Simulation summary

Formula & Space group & Method & Maximum local spin magnetic moment μ_spin within a sphere [Bohr magnetons] \\
\hline
RbNaCoI4 & P21/m & r²SCAN+U+rVV10 & 2.58 \\
GeVTe6 & No. 12 & r²SCAN+rVV10 & 1.42 \\
TiCoIrPt & No. 47 & DFT (r2SCAN) & 1.74 \\
Ag5(BF4)2F4 & No. 2 & DFT (r2SCAN) & 0.49 \\